{"formula": "tetragonal Ru₃V₂", "sg": "I4/mmm", "xc": "AM05", "average DOS within approximately ±0.2 eV of the Fermi level [states/eV per atom]": 0.815}
{"formula": "rhombohedral C₂TiV", "sg": "R3̄m", "xc": "DFT (LDA)", "average DOS within approximately ±0.2 eV of the Fermi level [states/eV per atom]": 0.393, "mean carrier speed at the Fermi energy [10⁵ m/s]": 4.254, "unscreened plasma energy averaged over polarisation directions [eV]": 4.747, "Drude ħω_p (ab-plane component) [eV]": 4.685, "unscreened plasma frequency along c [eV]": 4.868, "product of resistivity and electron mean free path, averaged over directions [10⁻¹⁶ Ω m²]": 10.54}
{"formula": "Mn2CoGe", "sg": "F-43m", "case": "+1.5% uniaxial strain along [001], other dimensions held", "xc": "DFT-PBEsol", "remark": "doubtful", "average DOS within approximately ±0.2 eV of the Fermi level [states/eV per atom]": 0.833, "mean carrier speed at the Fermi energy [10⁵ m/s]": 1.234, "spin polarization P close to the Fermi level [%]": 96.74, "largest atomic spin magnetic moment [Bohr magnetons]": 2.680, "strain energy Es [meV per atom]": 2.087, "tension-positive uniaxial stress [GPa]": 3.953}
{"formula": "trigonal AgAs", "sg": "P3̄m1", "xc": "DFT-r2SCAN", "average DOS within approximately ±0.2 eV of the Fermi level [states/eV per atom]": 0.368, "mean carrier speed at the Fermi energy [10⁵ m/s]": 7.441, "unscreened plasma energy averaged over polarisation directions [eV]": 5.317, "Drude ħω_p (ab-plane component) [eV]": 5.148, "unscreened plasma frequency along c [eV]": 5.639, "product of resistivity and electron mean free path, averaged over directions [10⁻¹⁶ Ω m²]": 14.76}
{"formula": "cubic AuBiMg", "sg": "F4̄3m", "case": "at 3 GPa", "xc": "DFT-PBEsol", "average DOS within approximately ±0.2 eV of the Fermi level [states/eV per atom]": 0.233, "mean carrier speed at the Fermi energy [10⁵ m/s]": 8.665}
{"formula": "quaternary Heusler MnCoNiSn", "sg": "F-43m", "case": "+0.5% biaxial strain in the (001) plane", "xc": "HISS", "average DOS within approximately ±0.2 eV of the Fermi level [states/eV per atom]": 0.172, "spin polarization P close to the Fermi level [%]": 33.40, "largest atomic spin magnetic moment [Bohr magnetons]": 4.262, "strain energy Es [meV per atom]": 0.365, "mean in-plane stress (negative in compression) [GPa]": 0.800}
{"formula": "Ca2CuNiIn4", "sg": "Amm2", "xc": "DFT-r2SCAN", "average DOS within approximately ±0.2 eV of the Fermi level [states/eV per atom]": 0.369}
{"formula": "hexagonal AlTa", "sg": "P6₃/mmc", "xc": "DFT-HSE06", "average DOS within approximately ±0.2 eV of the Fermi level [states/eV per atom]": 0.294, "mean carrier speed at the Fermi energy [10⁵ m/s]": 8.264}